Calculated properties

aqueous cleavage of the Sn-O bond of Sn(CH3)(OH)2-OSn(OH)2CH3 (a cluster model of a tin-oxo resist) by Cl⁻, 3 additional explicit H₂O, etchant at 1 mol L⁻¹, path starting with binding of the new group at the metal center; r²SCAN-D4/SMD//B3LYP-D4 (remark: this method missed its lab check; includes the metal's uptake of water; the metal may hold too few waters; forms with a further bridge, which can be much lower, were left out); complexation free energy at 25 °C (reactant complex minus separated reactants): -2.1 kJ mol⁻¹; ΔG(INT) relative to isolated reactants (bond unbroken, new metal-bound group other than H₂O, T = 25 °C): -36.2 kJ mol⁻¹; ΔG_TS2 relative to the free reactants (Sn-O breaking, T = 25 °C): -3.2 kJ mol⁻¹; G_rel of the product complex (25 °C, reference: infinitely separated reactants): -16.7 kJ mol⁻¹
aqueous cleavage of the Sn-O bond of Sn(OH)3-OIn(OH)2(H2O) (a cluster model of an oxide of In, Ga, Zn or Sn, such as IGZO or ITO) by HF, 3 additional explicit H₂O, etchant at 1 mol L⁻¹, path starting with binding of the new group at the metal center; PBE0-D3(BJ)/SMD//B3LYP-D4 (remark: this method missed its lab check; includes the metal's uptake of water; the metal may hold too few waters; forms with a further bridge, which can be much lower, were left out); complexation free energy at 25 °C (reactant complex minus separated reactants): -74.2 kJ mol⁻¹; free energy of the Sn–F bond-forming transition state TS1 relative to the isolated reactants at 25 °C: -53.7 kJ mol⁻¹; ΔG(INT) relative to isolated reactants (bond unbroken, new metal-bound group other than H₂O, T = 25 °C): -109.0 kJ mol⁻¹; ΔG_TS2 relative to the free reactants (Sn-O breaking, T = 25 °C): -60.2 kJ mol⁻¹; G_rel of the product complex (25 °C, reference: infinitely separated reactants): -67.8 kJ mol⁻¹